Computed values

Nb3V3C4 [P4mm], at 2.5 GPa | r²SCAN | near-Fermi-level density of states (DOS, window half-width ≈ 0.2 eV): 0.583 states/eV per atom | spin polarisation of the electronic states near the Fermi level: -11.36 % | highest spin magnetic moment among all atomic sites: 0.875 μB
KH2PO3S [Cm] | PBEsol | lowest zone-center optical phonon frequency (negative if imaginary): 82.94 1/cm | average high-frequency dielectric constant: 2.797 | long-wavelength refractive index n∞ averaged over polarisation directions: 1.672
Al2Au2ZrHf [P-62m] | PET-OMat-S (machine-learned potential) | single-crystal elastic constant C44: 86.34 GPa | ν (Hill average): 0.307 | longitudinal acoustic velocity (polycrystalline average): 4.404 km s⁻¹ | polycrystalline shear wave velocity: 2.325 km s⁻¹ | θD from elastic constants: 292.0 K
ScGdSb4 [Amm2] | PET-OMat-S (machine-learned potential) | ΔEf: -0.61 eV atom⁻¹
PtHfS4 [P2/m] | rev-vdW-DF2 | hole effective mass (harmonic mean over directions): 0.572 m_0
Cd2AsI [R3m] | PET-OMat-S (machine-learned potential) | cell volume per atom: 35.7 A^3/atom
InSbTe3 [R3m] | TPSS (remark: doubtful) | near-Fermi-level density of states (DOS, window half-width ≈ 0.2 eV): 0.150 states/eV per atom
AlGa2As2Sb [Imm2], -2.25% uniaxial deformation along [100], cell otherwise fixed | r²SCAN | lowest zone-center optical phonon frequency (negative if imaginary): 60.42 1/cm
In5PAs4 [I-4m2], +1.5% uniaxial strain along [110] | optB88-vdW | calculated band gap: 0.00 eV
In2S3, free-standing 2D crystal | TPSS | ionisation energy: 5.93 eV
MoVSn2Se8 [P2/m], at 4 GPa | LDA | cell volume per atom: 20.9 A^3/atom
NiHfGeSi [Pm], +2.4% biaxial strain in (001), no Poisson relaxation | PBE | near-Fermi-level density of states (DOS, window half-width ≈ 0.2 eV): 0.548 states/eV per atom | mean in-plane normal stress in the tension-positive convention: 5.475 GPa